Computed values

Calculations on La2TiO5 in Cmcm with GGA-PBEsol yield a hole mass (harmonic mean over directions) of 1.773 m_e.

With r2SCAN+rVV10, we obtain for rhombohedral MgCd4S2Se3 in R3m, no. 160 a hole mass (harmonic mean over directions) of 0.338 m_e.

Calculations on orthorhombic YTaO4 in Cmc21, no. 36 with SOGGA yield a hole mass (harmonic mean over directions) of 2.109 m_e.

Calculations on orthorhombic Rb2TaNbS6 in Imm2, no. 44 with TM yield a hole mass (harmonic mean over directions) of 0.927 m_e.

Calculations on Al4P3As in P-4m2 with LDA yield a hole mass (harmonic mean over directions) of 0.326 m_e.

Calculations on tetragonal LaSb2O4I in P4/mmm, no. 123 with GGA-PBEsol yield a hole mass (harmonic mean over directions) of 0.764 m_e.

With r²SCAN, we obtain for orthorhombic MgPbPAs in I212121, no. 24 a hole mass (harmonic mean over directions) of 0.143 m_e.

Calculations on NaICl2 in P63/mmc with GGA-PBEsol yield a hole mass (harmonic mean over directions) of 1.238 m_e, an elastic constant C11 of 16.26 GPa, an elastic constant C12 of 7.84 GPa, an elastic constant C13 of 13.90 GPa and an elastic constant C33 of 56.52 GPa.

Calculations on chalcopyrite AgGaTe2 with GGA-PBEsol (remark: doubtful: the gap is so narrow that the bands may be inverted) yield a hole mass (harmonic mean over directions) of 0.075 m_e.

With GGA-PBEsol, we obtain for trigonal Cd3Sn3Se5Te in P3m1, no. 156 a hole mass (harmonic mean over directions) of 0.556 m_e.

With rev-vdW-DF2, we obtain for rhombohedral Li2SnI6 in R-3, no. 148 (remark: doubtful) a hole mass (harmonic mean over directions) of 0.818 m_e.

Calculations on triclinic KRb3I4Br2Cl2 in P1, no. 1 with GGA-PBEsol (remark: doubtful) yield a hole mass (harmonic mean over directions) of 2.131 m_e.

With r²SCAN, we obtain for monoclinic Ca4MgZnP2As2 in Cm, no. 8 a hole mass (harmonic mean over directions) of 0.516 m_e, a highest zone-centre vibration of the computed cell of 369.1 cm⁻¹ and an energy of mixing from Ca2MgPAs and Ca2ZnPAs in the Cmc21 structure of 3.942 meV/atom.

With LDA, we obtain for monoclinic CdHg2S2Se in C2, no. 5 a hole mass (harmonic mean over directions) of 0.764 m_e.

With LDA, we obtain for triclinic Au2In2TeSe3 in P1, no. 1 a hole mass (harmonic mean over directions) of 0.330 m_e.

Calculations on tetragonal Cs5AuBr4 in I4/mmm, no. 139 with r²SCAN yield a hole mass (harmonic mean over directions) of 1.006 m_e.

With optB88-vdW, we obtain for tetragonal Mg2Cd3ZnTe6 in P-4m2, no. 115 a hole mass (harmonic mean over directions) of 0.245 m_e.

Calculations on HgBe2ZnS2Se2 in Cmm2 with HISS yield a hole mass (harmonic mean over directions) of 0.384 m_e, a shear modulus (Hill average) of 37.92 GPa, a Young's modulus (Hill average) of 97.99 GPa, a highest zone-centre vibration of the computed cell of 531.2 cm⁻¹, an energy of mixing from HgZn3S2Se2 and HgBe3S2Se2 in the Cmm2 structure of 3.213 meV/atom and a Poisson's ratio (Hill average) of 0.292.

With r²SCAN, we obtain for monoclinic Cu2In2STe3 in C2, no. 5 a hole mass (harmonic mean over directions) of 0.411 m_e and a highest zone-centre vibration of the computed cell of 275.7 cm⁻¹.

Calculations on triclinic NaGaGeBrCl5 in P1, no. 1 with GGA-PBEsol (remark: doubtful) yield a hole mass (harmonic mean over directions) of 2.071 m_e.

Calculations on Ca2ScAgO4 in P4/mmm with r²SCAN (remark: doubtful) yield a hole mass (harmonic mean over directions) of 0.986 m_e.

With r²SCAN, we obtain for orthorhombic Li3CoO4 in Cmmm, no. 65 (remark: not the ground state; doubtful: the gap is so narrow that the bands may be inverted) a hole mass (harmonic mean over directions) of 2.548 m_e.

Calculations on trigonal BaFeSeO6 in P312, no. 149 with PBEsol+U yield a hole mass (harmonic mean over directions) of 2.321 m_e and a largest spin moment on one atom of 2.090 μB.

With LDA, we obtain for rhombohedral BaSr2In3Sn3H3 in R3, no. 146 a hole mass (harmonic mean over directions) of 0.099 m_e and an energy of mixing from BaInSnH and SrInSnH in the P3m1 structure of 0.037 meV/atom.

Calculations on orthorhombic Al3NP2 in Imm2, no. 44 with WC (remark: doubtful: the gap is so narrow that the bands may be inverted) yield a hole mass (harmonic mean over directions) of 0.498 m_e.

Calculations on Ca2MgS3 in P-3m1 with GGA-PBEsol yield a hole mass (harmonic mean over directions) of 0.499 m_e, a shear modulus (Hill average) of 42.47 GPa, a Young's modulus (Hill average) of 105.1 GPa, an elastic constant C11 of 119.1 GPa and an elastic constant C12 of 38.65 GPa.

Calculations on CaP2N4 in Cc with GGA-PBEsol yield a hole mass (harmonic mean over directions) of 1.243 m_e, a shear modulus (Hill average) of 65.80 GPa, a Young's modulus (Hill average) of 165.4 GPa, a Poisson's ratio (Hill average) of 0.257, a longitudinal speed of sound in a polycrystal of 7.885 km/s and a transverse speed of sound in a polycrystal of 4.509 km/s.

Calculations on CdGa2Se3Te in P1 with LDA yield a hole mass (harmonic mean over directions) of 0.261 m_e.

Calculations on tetragonal BaAcGaO4 in I4mm, no. 107 with AM05 yield a hole mass (harmonic mean over directions) of 1.315 m_e.

With PBEsol+D3, we obtain for rhombohedral MgPb5ZnTe7 in R3m, no. 160 a hole mass (harmonic mean over directions) of 0.541 m_e.

Calculations on monoclinic KRbSrCd2S4 in Cm, no. 8 with r2SCAN+D3(BJ)-ATM (remark: doubtful) yield a hole mass (harmonic mean over directions) of 1.123 m_e.

With TM, we obtain for rhombohedral Mg5S2Se2Te in R3m, no. 160 a hole mass (harmonic mean over directions) of 0.505 m_e.